{"compound": "I-42m Cu2ZnGeSe4(101) on Cmcm TlI(010)", "method": "r2SCAN+rVV10 with HSE06 band edges", "ΔEv (Cu2ZnGeSe4 relative to TlI) [eV]": 0.79}
{"compound": "I-42d CdSnAs2(110) on P-4m2 AlInAs2(100) [zincblende (110)]", "method": "r2SCAN+rVV10", "remark": "not checked against measurements", "ΔEv (CdSnAs2 relative to AlInAs2) [eV]": 0.17, "ΔEc (CdSnAs2 relative to AlInAs2) [eV]": -0.96}